Simulation summary

Formula	Case	Functional	⟨d(O–C)⟩ over 2 C neighbors of the defect O [Å]
diamond (carbon)	Ge_C-O_C associate, charge 0, Cs symmetry	PBEsol at r2SCAN's lattice	1.408